At the hybrid DFT (HSE06) level, MnPtO4 (I41md) shows a total magnetic moment per atom of 0.00 μ_B/atom. According to rev-vdW-DF2, Cs2KCuF6 double perovskite has a total magnetic moment per atom of 0.20 μ_B/atom. At the hybrid DFT (HSE06) level, Ba2IrZnO6 (Fm-3m) (at 12 GPa) (remark: not the ground state) shows a total magnetic moment per atom of 0.30 μ_B/atom. At the DFT (LDA) level, K2BaMnBr6 (P-3m1) shows a total magnetic moment per atom of 0.50 μ_B/atom.